the reaction Ni(CH2CHCH2)2* + H* → Ni(CH2CHCH2)* + CH3CHCH2* on Ni-terminated δ-Ni2Si(100) (axes b < a < c); rev-vdW-DF2 (remark: this method puts whole depositions too far uphill); energy change of the surface reaction, each species adsorbed on its own -0.56 eV